DFT results

| formula | space group | case | method | remark | directional harmonic mean hole mass ⟨1/mh*⟩⁻¹ [m0] |
|---|---|---|---|---|---|
| MgGeO3 (magnesium metagermanate) | R32 | +1.6% biaxial strain in the (11-20) plane | r2SCAN meta-GGA | doubtful | 2.460 |
| K2TiF6 | P-3m1 | +1.5% shear strain between [11-20] and [1-100] | DFT (PBE) | doubtful | 6.883 |